Simulation summary

Calculations on Al5AsO9 in P-3 with hybrid DFT (HSE06) yield a computed band gap of 5.61 eV.